Na2SnGe2O6(OH)2 (P-1) | r2SCAN meta-GGA | bulk modulus: 63 GPa
V3SBr6Cl (Cm) | r2SCAN+U+rVV10 | formation energy: -1.06 eV per atom